| Formula | Symmetry | Case | Theory | Result |
|---|---|---|---|---|
| NbIrCo | P63/mmc | - | HSE12 | C33 564.9 GPa; C44 135.1 GPa; Poisson's ratio νH in the Hill approximation 0.287; polycrystalline P-wave velocity 6.027 km/s; speed of sound (shear waves, polycrystal) 3.292 km/s; Debye temperature (elastic) 459.0 K |
| TiAgGe2 | P4/nmm | on the lattice of HfAgGe2 | HSE06 hybrid DFT | C33 112.5 GPa; C44 45.24 GPa; Poisson's ratio νH in the Hill approximation 0.266; polycrystalline P-wave velocity 4.423 km/s; speed of sound (shear waves, polycrystal) 2.496 km/s; Debye temperature (elastic) 316.6 K |
| ε-Ni₃N | - | - | DFT (PBEsol) | C33 318.7 GPa; C44 101.6 GPa; Poisson's ratio νH in the Hill approximation 0.338; polycrystalline P-wave velocity 6.414 km/s; speed of sound (shear waves, polycrystal) 3.171 km/s; Debye temperature (elastic) 500.6 K |
| GeBi₂Sb₂Te₇ | P-3m1 | - | DFT-LDA | C33 57.47 GPa; C44 39.80 GPa; Poisson's ratio νH in the Hill approximation 0.228 |